Simulation summary

At the LAK on r²SCAN geometries level, a Ga atom (with a share of the trapped electrons; neighbours O at 1.89, 1.90 and 1.91 Å; nearest metal Zn at 2.46 Å; 2.65 Å from the defect) at interstitial H (charge -1; as a hydroxyl; nearest metals In at 2.6 Å, Zn at 2.6 Å, Ga at 2.7 Å, In at 2.7 Å and In at 2.7 Å) in InGaZnO4 with an amorphous structure (remark: such values missed their lab check; a learned potential made the glass; metals trap two of the electrons, and in HSE06 such forms are almost never as stable as charge +1) shows a ⁷¹Ga quadrupolar coupling constant C_Q of -21.6 MHz and a quadrupolar asymmetry parameter η_Q of 0.45.
According to HSE06 on r²SCAN geometries, a Ga atom (bonded to 5 O; 3.37 Å from the defect) at an O vacancy holding one H (charge +1; as H on metal; the missing O was bonded to 3 Ga; nearest metals Ga at 1.7 Å, Ga at 2.5 Å, Ga at 2.6 Å, Ga at 3.6 Å and Ga at 3.6 Å) in Ga2O3 with an amorphous structure (remark: such values missed their lab check; a learned potential made the glass; includes a lasting rearrangement of the glass) has a ⁷¹Ga quadrupolar coupling constant C_Q of -11.8 MHz.
At the r2SCAN level, a Ga atom (neighbours O at 1.84, 1.91, 2.07 and 2.15 Å; H at 1.68 Å; nearest metal Zn at 2.94 Å; 1.68 Å from the defect) at an O vacancy holding one H (charge -1; as H on metal; the missing O was bonded to 1 In, 1 Ga and 1 Zn; nearest metals Ga at 1.9 Å, Zn at 1.9 Å, In at 2.2 Å, In at 3.5 Å and Ga at 3.5 Å) in amorphous In-Ga-Zn oxide (In:Ga:Zn = 2:1:2) (remark: such values missed their lab check; a learned potential made the glass; it may ionize in a larger cell; metals trap two of the electrons, and in HSE06 such forms are almost never as stable as charge +1) shows a ⁷¹Ga quadrupolar coupling constant C_Q of -17.5 MHz and a quadrupolar asymmetry parameter η_Q of 0.77.
According to r²SCAN with semicore states, a Ga atom (bonded to 4 O at 1.83 to 1.89 Å) in amorphous phase of In-Ga-Zn-O with 4:2:3 cation stoichiometry (defect-free, melt-quenched sample 5) (remark: such values missed their lab check; a learned potential made the glass) has a ⁷¹Ga quadrupolar coupling constant C_Q of -14.6 MHz.
According to HSE06 on r²SCAN geometries, a Ga atom (neighbours O at 1.83, 1.83 and 1.84 Å; H at 1.68 Å; nearest metal Ga at 2.93 Å; 1.68 Å from the defect) at an O vacancy holding one H (charge -1; as H on metal; the missing O was bonded to 1 In and 2 Ga; nearest metals Ga at 1.8 Å, Ga at 2.0 Å, Ga at 2.8 Å, In at 3.0 Å and Zn at 3.3 Å) in amorphous phase of In-Ga-Zn-O with 1:3:2 cation stoichiometry (remark: such values missed their lab check; a learned potential made the glass; metals trap two of the electrons, and in HSE06 such forms are almost never as stable as charge +1; includes a lasting rearrangement of the glass) has a ⁷¹Ga quadrupolar coupling constant C_Q of 15.5 MHz and a quadrupolar asymmetry parameter η_Q of 0.66.
According to r2SCAN, a Ga atom (bonded to 4 O at 1.83 to 1.87 Å) in amorphous phase of In-Ga-Zn-O with 1:2:1 cation stoichiometry (defect-free, melt-quenched sample 1) (remark: such values missed their lab check; a learned potential made the glass) has a ⁷¹Ga quadrupolar coupling constant C_Q of 8.2 MHz and a quadrupolar asymmetry parameter η_Q of 0.87.